Simulation summary

Compound, Symmetry, System, Functional, Remark, Result, experiment
hexagonal lead selenide, P6_3/mmc, -, sX-LDA, doubtful: the gap is so narrow that the bands may be crossed or inverted, theoretical smallest direct gap 0.030 eV, "PbSe (rocksalt, Fm-3m): smallest direct gap 0.29 eV (300 K)"
rhombohedral CaCuZnAl, R3m, "neutral calcium on the aluminum site (CaAl), 32-atom cell", r²SCAN, -, density of states within about 0.4 eV of the Fermi level 0.404 states/eV per atom, -
hexagonal Hf2ZnC, P6_3/mmc, "boron substituting for carbon (BC), 1 in 8", r²SCAN, -, substitution energy 1.41 eV, -
SrHfO3, Cmcm, "Sc substituting for Sr (8-fold site), 1 in 8", PBEsol, "doubtful: the moment doesn't fit the electron count, so bands are partly filled on this k-mesh", net spin moment of the cell 0.853 μB; largest spin moment on one atom 0.369 μB, -
B2 MnPd, Pm-3m, "copper substituting for manganese (CuMn), 1 in 16", PET-OMat-S (machine-learned potential), -, substitution energy -0.12 eV, -
trigonal LaCuIn, P31m, "tin substituting for indium (SnIn), 1 in 9", r²SCAN, -, substitution energy -0.24 eV, -
tetragonal Hf2NiZnN, P4/nmm, -, r2SCAN+rVV10, -, density of states within about 0.2 eV of the Fermi level 0.400 states/eV per atom, -
triclinic HgZnC4N4Se4, P1, "neutral carbon vacancy (VC), 28-atom cell", LDA, -, net spin moment of the cell 2 μB; largest spin moment on one atom 0.404 μB, -